Computed values

Compound  Space group  Functional  Hole conductivity effective mass (directional harmonic mean) [mₑ]
YCuSe<sub>2</sub>  #166  TASK  0.608